Within MS2, TiNiSi-type LaPdSn is found to have a magnetization M of 0.00 μB per atom.
Ag3Pb2Cl7 (space group Cmc21, No. 36) was studied in r2SCAN+rVV10, where its magnetization M equals 0.00 μB per atom.
Zr2CuSb3 (space group P21/m, No. 11) was studied in r2SCAN+rVV10, where its magnetization M equals 0.00 μB per atom.
Th2Pd2In (space group P4/mbm) was studied in DFT (r2SCAN), where its magnetization M equals 0.00 μB per atom.
ordered TbGe0.25Si0.75 (space group Pmm2, No. 25) was studied in DFT (r2SCAN) (remark: 4f moments left out), where its magnetization M equals 0.00 μB per atom.
Within r2SCAN+U, PtCrSbO6 (space group P21, No. 4) is found to have a magnetization M of 0.00 μB per atom.
Within DFT (r2SCAN), CaPtZn2 (space group Pnma, No. 62) is found to have a magnetization M of 0.00 μB per atom.
In2Sn3Sb2 (space group Pnnm, No. 58) was studied in r2SCAN+rVV10, where its magnetization M equals 0.00 μB per atom.
Within DFT (r2SCAN), Co4InO8 (space group F-43m, No. 216) (remark: the magnetic order is undecided) is found to have a magnetization M of 0.00 μB per atom.
Li2Ti7Nb6O30 (space group P3, No. 143) was studied in hybrid DFT (HSE06), where its magnetization M equals 0.00 μB per atom.
Hg3In2Se6 (space group R3, No. 146) was studied in r2SCAN+rVV10, where its magnetization M equals 0.00 μB per atom.
Within r2SCAN+U, Cu2NiO2 (space group C2/c, No. 15) is found to have a magnetization M of 0.00 μB per atom.